Calculated properties

[HSE06+D3(BJ)] Hf3S3Se2Te [Cm, No. 8] (remark: doubtful: it includes the strain energy of another functional's geometry): ΔH_f = -1.4 eV atom⁻¹
[GGA-PBEsol] La2SeO5 [Aem2, No. 39] (remark: doubtful: it includes the strain energy of another functional's geometry): ΔH_f = -2.5 eV atom⁻¹
[r2SCAN+SOC] HfMoW2Si4 [Pmmm]: ΔH_f = 0.0 eV atom⁻¹
[PET-OMat-S (machine-learned potential)] MgSnPSb [I212121]: ΔH_f = -0.2 eV atom⁻¹
[vdW-DF-cx] NaK3ZrSe2S2 [Cmm2, No. 35]: ΔH_f = -1.3 eV atom⁻¹
[PET-OMat-S (machine-learned potential)] intermetallic TiNbMo3Al3 [Pmm2, No. 25]: ΔH_f = -0.2 eV atom⁻¹
[mBEEF] Hf2Fe2RhPdAl2 [P-4m2, No. 115] (remark: doubtful: it includes the strain energy of another functional's geometry): ΔH_f = -0.8 eV atom⁻¹
[HSE] Mg3ZnIn2P2N8 [P1, No. 1] (remark: doubtful): ΔH_f = -0.6 eV atom⁻¹